Simulation summary

According to DFT-LDA, a TeSe(010) slab (P212121) (9.9 Å slab) has an electron work function of 5.04 eV. According to DFT-LDA, the (110) surface of TiWN (I41md) (6.0 Å film) has an electron work function of 3.93 eV. At the DFT (r2SCAN) level, an IrV3Zr2(10-10) slab (P63/mmc) (8.9 Å slab) shows an electron work function of 3.58 eV. At the DFT (PBEsol) level, a (110)-oriented film of ZnAu2Ni (ca. 8 Å thick) shows an electron work function of 4.97 eV. According to DFT-LDA, an AlAg3La(100) slab (I4mm) (4.3 Å slab) has an electron work function of 4.04 eV. According to DFT (r2SCAN), an In4Hf3(100) slab (P4/mbm) (15.2 Å slab) has an electron work function of 3.83 eV. According to LDA+SOC, a two-dimensional crystal of ordered GeSe0.5Te0.5 (R3m) (3-layer) (remark: doubtful) has an electron work function of 3.85 eV. According to BEEF-vdW, a GeSiC(010) slab (Cm) (9.9 Å slab) has an electron work function of 4.93 eV. According to DFT (PBEsol), a Ni3Ba(11-20) slab (R-3m) (6.1 Å slab) has an electron work function of 3.25 eV. According to DFT (PBEsol), a (001)-oriented film of Zn3Fe4 (t_film ≈ 10 Å, surface ∥ parent {100}_cubic) has an electron work function of 3.96 eV. At the DFT (PBEsol) level, a (001)-oriented film of Pt3La3P2 (thickness t ≈ 8 Å (ordered-cell indices), Pd substitution at the outermost Pt sites) shows an electron work function of 3.63 eV. At the WC level, a (110)-oriented film of GaZnMg4 (thickness ≈ 12 Å, Si substituted for the outermost Ga) (remark: doubtful) shows an electron work function of 3.41 eV. According to DFT (r2SCAN), a PtV3Zr2(10-10) slab (P63/mmc) (8.8 Å slab) has an electron work function of 3.62 eV. At the HISS level, a hexagonal TaB2(10-11) slab (8.3 Å slab) shows an electron work function of 4.31 eV. Measurements on TaB2 (P6/mmm) find a work function of 4.06 eV (extrapolated to 0 K from linear high-temperature dependence). According to DFT (PBEsol), the (100) surface of RbAgInCl6 (C2) (6.9 Å film) has an electron work function of 6.62 eV. At the hybrid DFT (HSE06) level, the (11-20) surface of ScVB4 (P6/mmm) (6.0 Å film) shows an electron work function of 4.52 eV. At the BEEF-vdW level, the (11-20) surface of TiTaCN (R3m) (9.2 Å film) shows an electron work function of 3.85 eV. At the HSEsol level, a RhZrAs(10-10) slab (P-62m) (22.9 Å slab) (remark: doubtful: the cell's symmetry or starting geometry may have kept it from a lower structure) shows an electron work function of 3.58 eV. At the GAM level, a Ni4ScMg3(110) slab (P4/mmm) (6.5 Å slab) shows an electron work function of 3.87 eV. At the DFT (r2SCAN) level, a (100)-oriented film of MnCr5 (thickness ≈ 13 Å, indexed as {100} in the underlying cubic cell, Ti substituted for the outermost Cr) (remark: doubtful) shows an electron work function of 4.42 eV. At the hybrid DFT (HSE06) level, an Au2ScSi(001) slab (Cmcm) (10.4 Å slab) shows an electron work function of 4.81 eV. According to r2SCAN+rVV10, the (11-20) surface of MgRh4Zn3 (R-3m) (10.6 Å film) has an electron work function of 4.75 eV. According to r2SCAN+D3(BJ), a two-dimensional crystal of VTeSe4 (C2/m) (2-layer) has an electron work function of 5.68 eV. At the HISS level, the (11-20) surface of La6RhCo2 (P-31m) (7.0 Å film) shows an electron work function of 2.63 eV. At the DFT (PBEsol) level, a neutral Te-on-Pd antisite defect (TePd) (12-fold site) in a sheet of SnPd5Te2 (32-site supercell) shows an electron work function of 4.35 eV. At the HISS level, a MnYC2(11-20) slab (P63/mmc) (5.0 Å slab) (remark: doubtful: the cells may differ in a second way, such as a distortion that only some of them made, so their differences needn't come from the stated change) shows an electron work function of 2.26 eV. According to DFT (PBEsol), a VTi2Si2Ge(010) slab (Cmmm) (8.6 Å slab) has an electron work function of 3.92 eV. According to DFT (PBEsol), a Pt2ScSi(010) slab (Cmcm) (4.9 Å slab) has an electron work function of 3.89 eV. According to HSEsol, the (001) surface of ZrInSn (Cmcm) (4.2 Å film) has an electron work function of 4.15 eV. According to DFT (PBEsol), the (100) surface of D022 VPt3 (I4/mmm) (7.7 Å film) has an electron work function of 5.25 eV. According to DFT (r2SCAN), a PtMo2Ti3(110) slab (P4/mmm) (8.9 Å slab) has an electron work function of 4.37 eV. According to hybrid DFT (HSE06), a (100) film of LaPtAuSi2 (about 11 Å thick (on the ordered crystal's own axes)) has an electron work function of 4.16 eV.